DFT results

We ran DD-PBE0 on HSE06 geometries on aluminum replacing yttrium in C-type Y2O3 (charge +2, spin 1, on the Y site with 6 O at a mean 2.28 Å, about C2 symmetry, nucleus: Y with 6 O at 2.24 to 2.37 Å, 4.96 Å from the atom with the most spin, mean of 2 alike) (remark: the isotropic part lacks core polarization) and found that its isotropic ⁸⁹Y hyperfine coupling a is -0.36 MHz and its axial ⁸⁹Y hyperfine coupling b (A∥ = a + 2b) is -0.30 MHz.